Q: What does a collision-limit estimate on CCSD(T)//PBE0-D3(BJ) give for the gas-phase reaction BMe2(acac) → BMe(acac) + Me (acac: acetylacetonato) (remark: not checked against measurements)?
A: The log10 of an upper bound on the high-pressure rate constant in s⁻¹ (200 °C) is -5.7, the log10 of an upper bound on the high-pressure rate constant in s⁻¹ (300 °C) is -1.5 and the log10 of an upper bound on the high-pressure rate constant in s⁻¹ (400 °C) is 1.5.

Task: estimate the a collision-limit estimate on ωB97M-V//PBE0-D3(BJ) result for the gas-phase reaction TaF4(NH2) → TaF3(NH2) + F (remark: not checked against measurements).
Answer: log10 of an upper bound on the high-pressure rate constant in s⁻¹ (200 °C) -48.0, log10 of an upper bound on the high-pressure rate constant in s⁻¹ (300 °C) -36.4 and log10 of an upper bound on the high-pressure rate constant in s⁻¹ (400 °C) -28.3